Calculated properties

1. a Si vacancy near the interface of SiO2 on Si0.75Ge0.25(001) strained to Si, 2.2 Å into the Si0.75Ge0.25 from interface 1, at a site bonded to 1 Ge + 3 Si: r2SCAN meta-GGA (remark: one site in one model; shallow levels aren't counted; includes a wider rearrangement of the stack; the carrier is trapped on other atoms nearby; its rebonding leaves an atom further out short of a bond) lowest-energy charge state with the Fermi level at the Si$_{0.75}$Ge$_{0.25}$ valence band edge 0.00 e, q (E$_F$ at Si$_{0.75}$Ge$_{0.25}$ CBM) -1 e